According to DFT (r2SCAN), KTlI2 (space group C2/m, monoclinic) has a cell volume per atom of 44.4 Å³/atom.
At the hybrid DFT (HSE06) level, the (001) surface of LiCaSb (space group Pnma) (16.4 Å film) shows an optical absorption of the free-standing film at λ = 589 nm of 10.09 % and an optical absorption of the free-standing film at λ = 193 nm of 18.55 %.
According to RS-DDH, RbHS (space group R3m, rhombohedral) has a theoretical widest gap in the density of states around EF of 5.848 eV and a theoretical energy of the lowest unoccupied state relative to the highest occupied state of 5.848 eV.
According to r2SCAN+D3(BJ), Hf_i× in HfVS2Se2 (space group Cm, monoclinic) (supercell size: 36 atoms) has a largest displacement of a host atom of 0.377 Å.
According to hybrid DFT (HSE06), a slab cut parallel to the (100) plane of Co3Pt2Ni4 (thickness ≈ 11 Å, indices referred to the ordered cell) has a work function Φ of 4.36 eV.
At the DFT (r2SCAN) level, V_Ni× (next to 2 Ge and 10 Ni) in Ni8Ge (space group I4/mmm, tetragonal) (supercell size: 27 atoms) shows an average DOS within approximately ±0.4 eV of the Fermi level of 1.046 states/eV per atom and a largest local spin magnetic moment μ_spin of 0.623 μ_B.
At the DFT (PBEsol) level, a neutral C vacancy (site 2 of 3) in Si6C5Ge (space group P-4m2) (48-atom cell) shows a largest displacement of a host atom of 1.523 Å.
According to r2SCAN+rVV10, Cd substituting for Al in In3Al2P5 (space group C2/m) (1 in 6) has an energy of substitution of 0.98 eV.